Computed values

Compound  Case  Method  Remark  Result
CdS(11-20) [P6₃mc]/RuGe(100) [P2₁3] heterostructure  -  r2SCAN+rVV10 with HSE06 band edges  -  ΔE_v (CdS relative to RuGe) -1.28 eV; ΔE_c (CdS relative to RuGe) 0.37 eV
Cd substituting for Al or Ga at the Al₀.₂₅Ga₀.₇₅N/GaN(0001) interface  2.85 x 10^14 cm^-2  DFT-HSE06  -  E(solute at interface) − E(solute in bulk GaN) -0.02 eV; E(solute at interface) − E(solute in bulk Al₀.₂₅Ga₀.₇₅N) 0.00 eV; solute energy within Al₀.₂₅Ga₀.₇₅N referenced to that within GaN -0.02 eV
SrF₂(111) with an Ag(111) overlayer  -  r2SCAN+rVV10  -  interfacial separation 2.61 Å
Hf(0001) [P6₃/mmc] on a Ga₂O₃(0001) [R-3c] substrate  -  r2SCAN+rVV10  this method failed a lab check: work of separation  interfacial work of separation 3.20 J/m2
WSi₂ contact on Si(001), with H segregated at the interface  -  r2SCAN with HSE06 band edges  this method failed its lab check  E_c − E_F at the interface 0.58 eV; E_F − E_v at the interface 0.54 eV
Tl contact on CdSe(0001)  -  r2SCAN with HSE06 band edges  this method failed a lab check: a barrier's change between two contacts on one III–V crystal; this method failed a lab check: a barrier's change between two nitrides or other such compounds on Si or Ge  E_c − E_F at the interface 0.63 eV; E_F − E_v at the interface 0.79 eV
NdOBr(001) [P4/nmm] on a Ba₃V₂O₈(0001) [R-3m] substrate  -  r2SCAN+rVV10  -  interfacial work of separation 0.22 J/m2; shortest nearest-neighbor distance across the interface 3.50 Å; dipole potential step across the interface 0.22 eV
Im-3m Fe(111) on Fm-3m CaF2(111)  -  r2SCAN+rVV10  this method failed a lab check: work of separation  interfacial work of separation 1.15 J/m2
amorphous-SiO₂/mostly crystalline HfO₂ interface with a layer of samarium oxide  -  DFT-r2SCAN  a learned potential made the glass  gate threshold voltage shift -0.612 V; Δt (thickness added to the stack) 2.815 Å; energy difference ΔE per cation relative to the parent oxide crystal -0.197 eV
Nb₃Au(100) [Pm-3n] on a Ba₄As₂O(001) [I4/mmm] substrate  -  r2SCAN+rVV10  this method failed a lab check: work of separation  interfacial work of separation 1.99 J/m2
Au(111) on CaF2(111) (fluorite structure)  -  r2SCAN+rVV10 with HSE06 band edges  -  E_c − E_F at the interface 4.62 eV
MgO(100) [Fm-3m] on a Ru(10-10) [P6₃/mmc] substrate  -  r2SCAN+rVV10  an idealized interface; this method failed its lab check  inverse interface capacitance 1/C_i (ions frozen) -0.9 m²/F; additional equivalent oxide thickness (EOT) with clamped ions -0.3 Å
Ag₂F(01-11) [P-3m1] on a Ti₃SiC₂(0001) [P6₃/mmc] substrate  -  r2SCAN+rVV10  -  interfacial work of separation 4.03 J/m2; shortest nearest-neighbor distance across the interface 2.09 Å; contact potential V_c -0.14 eV
CuGaS₂(110) [I-42d]/ZnS(110) [F-43m] heterostructure  -  DFT-HSE06  -  ΔE_v (CuGaS₂ relative to ZnS) 0.96 eV
a-Sn₀.₈Si₀.₂O₂/GaN  -  r2SCAN with hybrid band edges  a learned potential made the glass; this method failed a lab check: barrier for electrons  ΔE_c (Sn₀.₈Si₀.₂O₂ relative to GaN) -0.427 eV
Ta₂B(211) [I4/mcm] on a P(010) [Cmce] substrate  -  r2SCAN+rVV10  this method failed a lab check: work of separation  interfacial work of separation 2.67 J/m2